According to HSE06, near-interface W_In after H addition in a stack of amorphous Al2O3 on (001)-oriented bixbyite In2O3 (in the bixbyite In2O3 region, d = 3.7 Å from interface 1) (remark: one site in one model; shallow levels aren't counted; the passivant doesn't stay bonded at the defect) has a charge state of lowest formation energy with EF at the VBM of In2O3 in the bixbyite structure of 4 e and a stable defect charge at EF − E_VBM = Eg in bixbyite In2O3 of 3 e.